First-principles data

Task: estimate the DFT (r2SCAN) result for Mg3CrAu12 (P4/mmm, #123).
Answer: slope of ln(magnetic moment) vs. ln(volume) 0.07 and bulk modulus B 129 GPa

Task: estimate the DFT (r2SCAN) result for Sr8Mg2Au (C2/m).
Answer: μ_0M 0.018 T and Fermi-level spin polarization -4 %